Computed values

Crystal	Space group	Theory	Result
InCuCeS₃	#63	DFT (r2SCAN)	band centre from the valence band top (filled shells, In 5s) -2.89 eV; electrons per atom (filled shells, In 5p) 0.9; electrons per atom (filled shells, S 3p) 4.6; band centre from the valence band top (filled shells, S 3p) -2.90 eV
cubic SnRb₂I₆	-	r²SCAN+rVV10	band centre from the valence band top (filled shells, I 5p) -1.44 eV
CsSb₂Cl₇	#2	r²SCAN+rVV10	band centre from the valence band top (filled shells, Cl 3p) -1.95 eV
KGeBr₃	#33	r²SCAN+rVV10	band centre from the valence band top (filled shells, Br 4p) -2.74 eV
AuAlTe2	P42/m	r²SCAN+rVV10	band centre from the valence band top (filled shells, Te 5p) -2.12 eV
ZnErCsSe₃	#63	r²SCAN+rVV10	band centre from the valence band top (filled shells, Se 4p) -1.85 eV
BaLa2Te4	Cmcm	r²SCAN+rVV10	band centre from the valence band top (filled shells, Te 5s) -9.85 eV; electrons per atom (filled shells, Te 5p) 4.8; band centre from the valence band top (filled shells, Te 5p) -1.48 eV
SnCa₃Te₄	#123	r²SCAN+rVV10	band centre from the valence band top (filled shells, Te 5p) -2.57 eV